Formula; Case; Method; Remark; Result
amorphous 1:4:1 indium-gallium-zinc oxide; "O atom (bonded to 3 Ga; 3.69 Å from the defect) at an O vacancy holding one H (charge +1; as H on metal; the missing O was bonded to 2 Ga and 1 Zn; nearest metals Ga at 1.7 Å, Ga at 2.2 Å, Zn at 2.7 Å, Ga at 2.9 Å and Ga at 3.5 Å)"; DFT-r2SCAN; "such values missed their lab check; a learned potential made the glass"; "oxygen-17 quadrupolar coupling C_Q 5.49 MHz; electric field gradient asymmetry parameter 0.17"
amorphous In-Zn-O with In:Zn = 1:5; "O atom (bonded to 2 In and 2 Zn; 3.40 Å from the defect) at an O vacancy holding one H (charge -1; as H on metal; the missing O was bonded to 1 In and 3 Zn; nearest metals Zn at 1.6 Å, Zn at 1.9 Å, In at 2.1 Å, Zn at 2.5 Å and Zn at 3.1 Å)"; DFT-r2SCAN; "such values missed their lab check; a learned potential made the glass; it may ionize in a larger cell; metals trap two of the electrons, and in HSE06 such forms are almost never as stable as charge +1; the sign means little, as η is near 1"; "oxygen-17 quadrupolar coupling C_Q -2.67 MHz; electric field gradient asymmetry parameter 0.90"
amorphous Ga2O3; O atom (bonded to 3 Ga at 1.88 to 2.01 Å), no defects, quench #7; HSE06 on r2SCAN geometries; "such values missed their lab check; a learned potential made the glass"; oxygen-17 quadrupolar coupling C_Q 4.99 MHz
amorphous In-Zn-O with In:Zn = 1:2; "O atom (bonded to 1 In and 3 Zn; 3.14 Å from the defect) at an O vacancy holding one H (charge +1; as H on metal; the missing O was bonded to 5 Zn; nearest metals Zn at 1.9 Å, Zn at 2.0 Å, Zn at 2.1 Å, Zn at 2.4 Å and Zn at 2.5 Å)"; DFT-r2SCAN; "such values missed their lab check; a learned potential made the glass"; "oxygen-17 quadrupolar coupling C_Q 1.68 MHz; electric field gradient asymmetry parameter 0.77"
amorphous In-Ga-O with In:Ga = 1:1; "O atom (bonded to 1 In and 2 Ga; 3.74 Å from the defect) at an O vacancy holding one H (charge +1; as H on metal; the missing O was bonded to 1 In and 2 Ga; nearest metals Ga at 1.9 Å, In at 2.3 Å, Ga at 2.8 Å, In at 3.5 Å and In at 3.6 Å)"; LAK on r2SCAN geometries; "such values missed their lab check; a learned potential made the glass"; oxygen-17 quadrupolar coupling C_Q 3.74 MHz
amorphous In-Zn-O with In:Zn = 5:1; O atom (bonded to 3 In at 2.07 to 2.12 Å), no defects, quench #7; HSE06 on r2SCAN geometries; "such values missed their lab check; a learned potential made the glass"; oxygen-17 quadrupolar coupling C_Q 6.12 MHz
amorphous In-Ga-Zn oxide (In:Ga:Zn = 2:3:1); "O atom (bonded to 1 In, 1 Ga and 1 Zn; 3.68 Å from the defect) at interstitial H (charge -1; as a hydroxyl; nearest metals Ga at 2.6 Å, Ga at 2.6 Å, Ga at 2.8 Å, Ga at 3.4 Å and Zn at 3.4 Å)"; DFT-r2SCAN; "such values missed their lab check; a learned potential made the glass; it may ionize in a larger cell; metals trap two of the electrons, and in HSE06 such forms are almost never as stable as charge +1"; "oxygen-17 quadrupolar coupling C_Q 4.45 MHz; electric field gradient asymmetry parameter 0.23"
amorphous In-Ga oxide (In:Ga = 2:1); "O atom (bonded to 3 In; 2.89 Å from the defect) at interstitial H (charge -1; as H on metal; nearest metals In at 1.7 Å, In at 2.7 Å, In at 2.9 Å, In at 3.3 Å and In at 3.4 Å)"; HSE06 on r2SCAN geometries; "such values missed their lab check; a learned potential made the glass; usually not the lowest form at this charge; includes a lasting rearrangement of the glass"; oxygen-17 quadrupolar coupling C_Q 4.93 MHz
amorphous Ga-Zn oxide (Ga:Zn = 5:1); O atom (bonded to 3 Ga at 1.83 to 1.89 Å) (the higher in coupling of 2 such), defect-free, quenched sample 8; HSE06 on r2SCAN geometries; "such values missed their lab check; a learned potential made the glass"; oxygen-17 quadrupolar coupling C_Q 6.81 MHz
amorphous In-Ga-O with In:Ga = 3:1; "O atom (bonded to 4 In; 3.83 Å from the defect) at interstitial H (charge +1; as a hydroxyl; nearest metals In at 2.7 Å, In at 2.7 Å, In at 2.8 Å, Ga at 3.1 Å and In at 3.5 Å)"; LAK on r2SCAN geometries; "such values missed their lab check; a learned potential made the glass"; oxygen-17 quadrupolar coupling C_Q 3.06 MHz
amorphous 3:2:1 indium-gallium-zinc oxide; O atom (bonded to 2 In and 2 Ga at 1.93 to 2.46 Å), no defects, quench #8; HSE06 on r2SCAN geometries; "such values missed their lab check; a learned potential made the glass"; oxygen-17 quadrupolar coupling C_Q 2.87 MHz
amorphous In-Ga-O with In:Ga = 1:5; "O atom (bonded to 2 In and 2 Ga; 3.24 Å from the defect) at interstitial H (charge -1; as H on metal; nearest metals Ga at 1.6 Å, Ga at 2.1 Å, In at 2.9 Å, Ga at 3.0 Å and Ga at 3.0 Å)"; DFT-r2SCAN; "such values missed their lab check; a learned potential made the glass; usually not the lowest form at this charge"; "oxygen-17 quadrupolar coupling C_Q 1.69 MHz; electric field gradient asymmetry parameter 0.73"
amorphous Ga-Zn-O with Ga:Zn = 1:1; O atom (bonded to 3 Ga at 1.86 to 1.90 Å) (the lower in coupling of 2 such), no defects, quench #3; DFT-r2SCAN; "such values missed their lab check; a learned potential made the glass"; "oxygen-17 quadrupolar coupling C_Q 5.89 MHz; electric field gradient asymmetry parameter 0.35"
amorphous 2:1:3 indium-gallium-zinc oxide; "O atom (bonded to 2 In, 1 Ga and 1 Zn; 3.64 Å from the defect) at interstitial H (charge +1; as a hydroxyl; nearest metals Zn at 2.6 Å, Ga at 2.8 Å, In at 2.8 Å, In at 2.8 Å and Ga at 2.9 Å)"; DFT-r2SCAN; "such values missed their lab check; a learned potential made the glass; includes a lasting rearrangement of the glass"; "oxygen-17 quadrupolar coupling C_Q 4.11 MHz; electric field gradient asymmetry parameter 0.28"
amorphous In-Zn-O with In:Zn = 1:1; O atom (bonded to 2 In and 2 Zn at 1.97 to 2.36 Å), no defects, quench #6; DFT-r2SCAN; "such values missed their lab check; a learned potential made the glass"; "oxygen-17 quadrupolar coupling C_Q 2.79 MHz; electric field gradient asymmetry parameter 0.19"
amorphous Ga-Zn-O with Ga:Zn = 2:1; "O atom (bonded to 3 Ga; 2.78 Å from the defect) at an O vacancy with one H 2.8 Å away (charge -1; as H on metal; the missing O was bonded to 2 Ga and 1 Zn; the metals nearest to the vacant site are Ga at 1.5 Å, Ga at 1.5 Å, Zn at 2.6 Å, Ga at 3.5 Å and Zn at 3.5 Å)"; HSE06 on r2SCAN geometries; "such values missed their lab check; a learned potential made the glass; metals trap two of the electrons; the sign means little, as η is near 1"; oxygen-17 quadrupolar coupling C_Q 5.14 MHz
amorphous In-Ga-Zn oxide (In:Ga:Zn = 3:1:1); "O atom (bonded to 3 In; 3.66 Å from the defect) at an O vacancy holding one H (charge +1; as H on metal; the missing O was bonded to 3 In and 1 Zn; nearest metals In at 2.1 Å, In at 2.2 Å, Zn at 2.2 Å, In at 2.4 Å and Ga at 2.9 Å)"; HSE06 on r2SCAN geometries; "such values missed their lab check; a learned potential made the glass"; oxygen-17 quadrupolar coupling C_Q 3.75 MHz
amorphous In-Zn-O with In:Zn = 2:1; "O atom (bonded to 3 In and 1 Zn; 3.78 Å from the defect) at interstitial H (charge -1; as H on metal; nearest metals In at 1.8 Å, In at 1.8 Å, In at 3.2 Å, In at 3.5 Å and In at 3.6 Å)"; DFT-r2SCAN; "such values missed their lab check; a learned potential made the glass; usually not the lowest form at this charge; includes a lasting rearrangement of the glass; the sign means little, as η is near 1"; "oxygen-17 quadrupolar coupling C_Q 2.08 MHz; electric field gradient asymmetry parameter 0.93"
amorphous In2O3; O atom (bonded to 4 In at 2.16 to 2.38 Å), no defects, quench #6; HSE06 on r2SCAN geometries; "such values missed their lab check; a learned potential made the glass"; oxygen-17 quadrupolar coupling C_Q 2.91 MHz
amorphous 2:1:2 indium-gallium-zinc oxide; "O atom (bonded to 2 In and 1 Ga; 3.19 Å from the defect) at an O vacancy holding one H (charge +1; as H on metal; the missing O was bonded to 1 In, 1 Ga and 1 Zn; nearest metals Ga at 1.9 Å, Zn at 2.2 Å, Zn at 2.7 Å, In at 3.0 Å and Ga at 3.7 Å)"; LAK on r2SCAN geometries; "such values missed their lab check; a learned potential made the glass"; oxygen-17 quadrupolar coupling C_Q 5.34 MHz
amorphous Ga-Zn-O with Ga:Zn = 1:2; "O atom (bonded to 1 Ga and 3 Zn; 3.36 Å from the defect) at interstitial H (charge -1; as a hydroxyl; nearest metals Ga at 2.5 Å, Zn at 2.6 Å, Zn at 2.7 Å, Zn at 2.8 Å and Ga at 2.8 Å)"; DFT-r2SCAN; "such values missed their lab check; a learned potential made the glass; metals trap two of the electrons, and in HSE06 such forms are almost never as stable as charge +1"; "oxygen-17 quadrupolar coupling C_Q 3.19 MHz; electric field gradient asymmetry parameter 0.72"
amorphous In-Zn-O with In:Zn = 1:3; O atom (bonded to 2 In and 2 Zn at 1.99 to 2.43 Å), no defects, quench #5; HSE06 on r2SCAN geometries; "such values missed their lab check; a learned potential made the glass"; oxygen-17 quadrupolar coupling C_Q -2.09 MHz
amorphous In-Ga-O with In:Ga = 1:2; "O atom (bonded to 3 In and 1 Ga; 3.28 Å from the defect) at interstitial H (charge +1; as a hydroxyl; nearest metals Ga at 2.3 Å, In at 2.6 Å, In at 2.6 Å, Ga at 2.7 Å and Ga at 2.7 Å)"; DFT-r2SCAN; "such values missed their lab check; a learned potential made the glass"; "oxygen-17 quadrupolar coupling C_Q -2.44 MHz; electric field gradient asymmetry parameter 0.85"
amorphous InGaZnO4 (cooled at 3 K/ps); O atom (bonded to 1 In, 1 Ga and 1 Zn at 1.84 to 2.20 Å) (the lower in coupling of 2 such), defect-free, quenched sample 6; HSE06 on r2SCAN geometries; "such values missed their lab check; a learned potential made the glass; the sign means little, as η is near 1"; oxygen-17 quadrupolar coupling C_Q -3.13 MHz